At the RPBE level, β-MnS shows a TO phonon frequency at Γ of 264 cm^-1. At the r²SCAN level, Nb2C (space group #62) shows a volume per atom of 14.1 Å³ per atom. At the PBE+D3 level, Nb3CuO8 (space group #14) shows a computed electronic band gap of 0.79 eV. Experimentally, Nb3CuO8 (P21/c) has a band gap of 1.3 eV (300 K). At the OFR2 level, weissbergite (TlSbS2) shows a computed electronic band gap of 1.35 eV. In the lab, TlSbS2 (P-1) shows a band gap of 1.67 eV (direct). At the HSE06+D3 level, AuBe5-type Ni5Zr (space group #216) shows a lattice parameter a of 6.586 Å. Measurements on it find a = 6.702 Å (C15b). At the revPBE+D3 level, BN (space group #216) shows a high-frequency dielectric constant of 4.60. Experiment gives BN (F-43m) an electronic permittivity of 4.5 (cubic, 300 K). At the optB86b-vdW level, cubic perovskite CoRbF3 shows a computed electronic band gap of 0.56 eV. At the r2SCAN0 level, double perovskite NbInCa2O6 (remark: of the electrons alone, at long wavelengths) shows a refractive index n of 1.98 and an optical anisotropy Δn of 0.0198.